Task: estimate the r2SCAN, with faces that a learned potential relaxed and DFT didn't result for Li₁₂CH₁₆ in I-43m, cubic (face: (1 0 0)).
Answer: formation energy of a 5 nm particle, from slabs that a learned potential relaxed and DFT didn't -0.322 eV per atom

Q: What does DFT (r2SCAN) give for CuZn7Co15ThS32 in R3m?
A: The shear modulus is 56 GPa and the Young's modulus is 145 GPa.

Q: What does r2SCAN+rVV10 give for KNa₂Y₃Hg₄ in P4/nmm, tetragonal?
A: The density is 6.06 g/cm³, the energy above competing phases is 35 meV/atom, the cohesive energy is 2.31 eV/atom and the states at Fermi level is 0.61 per eV per atom.

Q: What does DFT (r2SCAN) give for Ba₂GaSbO₆ in Fm-3m, cubic?
A: The electronic permittivity by r2SCAN is 4.57.

Q: What does hybrid DFT (HSE06) give for Li₁₂HgCd₅S₁₂ in Cmm2, orthorhombic?
A: The calculated band gap with spin-orbit coupling is 2.78 eV.

Q: What does DFT (r2SCAN) give for Ti2FePd in Fm-3m?
A: The bulk modulus is 148 GPa.

Q: What does HSE06 (on a learned potential's structures, which DFT didn't relax again where its forces were small, with any size correction from that potential's own relaxations, and in HSE06's lattice) give for CdB₂O₄ in P6₃, hexagonal (remark: here with no correction for the supercell's size)?
A: The migration barrier for interstitial Cu along the easiest path, by HSE06 is 1.98 eV.

Q: What does hybrid DFT (HSE06) give for Na₈Mg₉Al₆SiP₁₆ in Cm, monoclinic?
A: The calculated band gap is 2.57 eV.